crystal  space group  case  method  remark  result
Mo2N  I4_1/amd  freestanding 0.64 nm (100) film, 3 monolayers, 300 K, transport along [001]  RPBE on rescaled r2SCAN geometries  not checked against measurements  conductance per unit width in the ballistic limit (Fermi energy shifted by -0.2 eV) 3.74 G₀/nm; conductance per unit width in the ballistic limit (Fermi energy shifted by -0.1 eV) 3.96 G₀/nm; conductance per unit width in the ballistic limit (Fermi energy shifted by +0.1 eV) 3.42 G₀/nm; conductance per unit width in the ballistic limit (Fermi energy shifted by +0.2 eV) 5.37 G₀/nm
amorphous In-Ga-Zn oxide (In:Ga:Zn = 3:1:2)  -  O atom (bonded to 2 Ga and 1 Zn at 1.83 to 1.96 Å), defect-free, quenched sample 1  r2SCAN with semicore states  such values missed their lab check; a learned potential made the glass  ¹⁷O NMR quadrupolar coupling parameter C_Q 5.36 MHz
HfSiO4  I41/amd  vacancy of O next to a vacancy of O, charge -1, spin 1/2, about C1 symmetry, nucleus: O with 1 Si at 1.60 Å and 2 Hf at 2.05 to 2.58 Å, 2.58 Å from the atom with the most spin  HSE06  this charge is never the stable one  smallest-magnitude principal value of the ¹⁷O hyperfine tensor -11.0 MHz; ¹⁷O HFC principal value A_ii (second largest in magnitude) -11.1 MHz; ¹⁷O principal hyperfine coupling constant (largest in magnitude) -14.8 MHz; core-polarization contribution to the ¹⁷O isotropic hyperfine coupling constant 0.66 MHz
an adatom of H on free-standing monolayer SnO  -  -  HSE06  -  favored charge state with the Fermi energy at the gap centre 1 e; maximum stable charge state 1 e; most negative thermodynamically stable charge -1 e
reaction CCHO* + O* → CCO* + OH* on the Mo(321) surface  -  -  harmonic transition-state theory on optB88-vdW//rev-vdW-DF2  the same calculation in rev-vdW-DF2 missed its lab check on barriers  log10 of the forward reaction rate per site in s⁻¹ at unit coverages and 200 °C -3.3; log10 of the forward reaction rate per site in s⁻¹ at unit coverages and 300 °C -0.4; log10 of the forward reaction rate per site in s⁻¹ at unit coverages and 400 °C 1.6; log10 of the reverse rate constant in s⁻¹ at 300 °C, per site at unit coverages 5.0
gas-phase reaction SiF3Br → SiF3 + Br  -  -  PBE0-D3(BJ)  -  Si-Br bond distance to the departing ligand in the reactant complex 2.159 Å; total Wiberg-Mayer bond order to the dissociating ligand 1.01; relaxed force constant of the breaking bond 282 N/m; Bader charge of the leaving ligand in the reactant -0.69 e; D_e (frozen fragment geometries) 422 kJ mol⁻¹
α-WB  -  r2SCAN-optimized geometry  HSE06 + Boltzmann transport with a constant mean free path  the same calculation in r2SCAN missed its lab check  Hall carrier concentration n_H at 295 K (from the magnitude of the mean R_H) 5.94 ×10²² cm⁻³; Hall mobility per nm of mean free path at 295 K 0.984 cm²/(V s)
aqueous conversion of [Zn(C3H4N2)(H2O)5]²⁺ (octahedral, singlet, ligand bound by 1 ring N, protonated at ring N) to [Zn(C3H4N2)(H2O)4]²⁺ (trigonal bipyramidal, singlet, ligand bound by 1 ring N, protonated at ring N)  -  balanced by liquid water; ligand, in any protonation state: imidazole  LC-ωPBE-D3(BJ)/SMD//B3LYP-D4 with no outer waters  not checked against measurements  change in standard Gibbs free energy at 25 °C -5.6 kJ mol⁻¹